First-principles data

We ran DFT-r2SCAN on Ti2InC in P63/mmc and found that its electric field gradient (EFG) V$_{zz}$ at titanium nuclei is 2.80 ×10²¹ V/m², its Ti quadrupolar asymmetry parameter η$_{Q}$ is 0.00, its magnitude of the Ti quadrupole coupling constant is 16.7 MHz, its highest ν$_{NQR}$(Ti) is 3.58 MHz, its electric field gradient (EFG) V$_{zz}$ at indium nuclei is -24.0 ×10²¹ V/m² and its In quadrupolar asymmetry parameter η$_{Q}$ is 0.00.
We ran DFT-r2SCAN on VMnB4 in I-4m2 and found that its electric field gradient (EFG) V$_{zz}$ at vanadium nuclei is -1.14 ×10²¹ V/m², its V quadrupolar asymmetry parameter η$_{Q}$ is 0.78, its magnitude of the V quadrupole coupling constant is 1.44 MHz, its highest ν$_{NQR}$(V) is 0.288 MHz, its electric field gradient (EFG) V$_{zz}$ at manganese nuclei is -2.44 ×10²¹ V/m² and its Mn quadrupolar asymmetry parameter η$_{Q}$ is 0.27.